[PBEsol] GaTh2 (I4/mcm, #140): lowest zone-center optical phonon frequency (negative if imaginary) = 54.44 cm⁻¹
[PBEsol] W2MoSe6, two-dimensional (2D) nanosheet: lowest zone-center optical phonon frequency (negative if imaginary) = 104.5 cm⁻¹
[PET-MAD-S 1.6 (machine-learned potential)] HfTi7Si8 (Pm): lowest zone-center optical phonon frequency (negative if imaginary) = 89.99 cm⁻¹
[GFN1-xTB (tight binding)] Ag6MgCl8 (Fm-3m, #225): lowest zone-center optical phonon frequency (negative if imaginary) = 23.38 cm⁻¹
[SevenNet-0 (machine-learned potential)] Al3InMg2O8 (Cm, #8): lowest zone-center optical phonon frequency (negative if imaginary) = 113.3 cm⁻¹
[Tersoff (force field)] GeSi5 (P3m1): lowest zone-center optical phonon frequency (negative if imaginary) = 116.6 cm⁻¹
[PBE] Na2HgO2 (I4/mmm): lowest zone-center optical phonon frequency (negative if imaginary) = 106.1 cm⁻¹, average electronic part of the relative permittivity = 3.612, long-wavelength refractive index n∞ averaged over polarisation directions = 1.901
[PBE] ordered Sn0.125Ge0.125Si0.75 (R3m, #160): lowest zone-center optical phonon frequency (negative if imaginary) = 88.38 cm⁻¹
[SevenNet-0 (machine-learned potential)] scandium aluminate (P3m1, #156), at 10 GPa: lowest zone-center optical phonon frequency (negative if imaginary) = 166.9 cm⁻¹
[PBE+D3(BJ)] SnRbBr2I (P4/mmm, #123): lowest zone-center optical phonon frequency (negative if imaginary) = -30.76 cm⁻¹
[PBEsol] zinc silicate (Pbam, #55): lowest zone-center optical phonon frequency (negative if imaginary) = 80.95 cm⁻¹, average electronic part of the relative permittivity = 4.220, long-wavelength refractive index n∞ averaged over polarisation directions = 2.054; vs experiment: Zn2SiO4 (willemite, R-3): refractive index = 1.69 (at 589 nm, single value)
[r2SCAN] Ga3La (Pm-3m, #221): lowest zone-center optical phonon frequency (negative if imaginary) = -82.92 cm⁻¹
[PBE] ordered Mg0.75Hg0.25O (Cmmm, #65), -2.25% biaxial strain in the (100) plane, other dimensions held: lowest zone-center optical phonon frequency (negative if imaginary) = 93.84 cm⁻¹
[GFN1-xTB (tight binding)] ordered AlP0.5As0.5 (Pmn21, #31): lowest zone-center optical phonon frequency (negative if imaginary) = 63.74 cm⁻¹
[MACE-MPA-0 (machine-learned potential)] Y2TaNbO8 (C2): lowest zone-center optical phonon frequency (negative if imaginary) = 110.8 cm⁻¹
[PET-MAD-S 1.6 (machine-learned potential)] TaWGe2Si2 (P4mm, #99): lowest zone-center optical phonon frequency (negative if imaginary) = 121.6 cm⁻¹